DFT results

RbHgBiF6 in P312 | r2SCAN (remark: without LO-TO splitting) | highest-frequency Γ mode without LO–TO splitting 415 cm-1
Ti2RuRh in Fm-3m | HSE06 (remark: doubtful: it includes the strain energy of another functional's geometry) | ΔH_f -0.92 eV/atom